GGA-PBE run on Ge9Si in Cm finished: calculated energy of the lowest unoccupied state relative to the highest occupied state = 0.000 eV
GGA-PBEsol run on Ga4Al2P3As3 in P3m1, neutral phosphorus-on-aluminum antisite (next to 4 P), 36-atom cell finished: calculated energy of the lowest unoccupied state relative to the highest occupied state = 0.097 eV
PBE+D3 run on In7As6Sb in I-4m2, neutral In vacancy (site 4 of 4), 28-atom cell finished: calculated energy of the lowest unoccupied state relative to the highest occupied state = 0.000 eV
r2SCAN+D3(BJ) run on GaAlPSb in P3m1 finished: calculated energy of the lowest unoccupied state relative to the highest occupied state = 0.000 eV
AM05 run on SnSi2Ge3 in P1 finished: calculated energy of the lowest unoccupied state relative to the highest occupied state = 0.000 eV
LDA run on In3GaSe2S2 in P3m1, neutral vacant sulfur site (site 1 of 2), 32-atom cell finished: calculated energy of the lowest unoccupied state relative to the highest occupied state = 0.434 eV
GGA-PBEsol run on Ba3SrSi8 in R32, neutral interstitial hydrogen, 24-atom cell finished: calculated energy of the lowest unoccupied state relative to the highest occupied state = 0.000 eV
GGA-PBE run on HfSnPtSe6 in P3m1, neutral vacant selenium site (site 4 of 6), 36-atom cell (remark: doubtful: the moment doesn't fit the electron count, so bands are partly filled on this k-mesh) finished: calculated energy of the lowest unoccupied state relative to the highest occupied state = 0.000 eV
GFN1-xTB (tight binding) run on GeSi5N8 in I-4, sulfur substitutional on nitrogen (next to 1 Ge and 2 Si), 6.25% S finished: calculated energy of the lowest unoccupied state relative to the highest occupied state = 0.000 eV
r²SCAN run on Sb3TeSe2 in P-3m1 (remark: doubtful: the k-points may have missed a band edge, or a crossing of bands) finished: calculated energy of the lowest unoccupied state relative to the highest occupied state = 0.088 eV
r²SCAN run on wurtzite GaSb in P63mc, Ge substituting for Ga, 12.5% Ge finished: calculated energy of the lowest unoccupied state relative to the highest occupied state = 0.000 eV
GGA-PBEsol run on In5As4Sb in R3m, magnesium substitutional on indium (site 1 of 5), 6.67% Mg finished: calculated energy of the lowest unoccupied state relative to the highest occupied state = 0.000 eV